Computed values

- cubic Y2O3 [Ia-3], Cu on Y's site, charge 0, spin 1, on the Y site with 6 O at a mean 2.28 Å, about S6 symmetry, nucleus: Y with 6 O at 2.24 to 2.33 Å, 3.97 Å from the atom with the most spin, mean of 6 alike: r2SCAN on HSE06 geometries (remark: hardly checked against measurements for such a metal; the isotropic part lacks core polarization) ⁸⁹Y Fermi contact coupling a_iso -1.47 MHz, Y-89 axial HFCC b (A∥ = a_iso + 2b) -0.45 MHz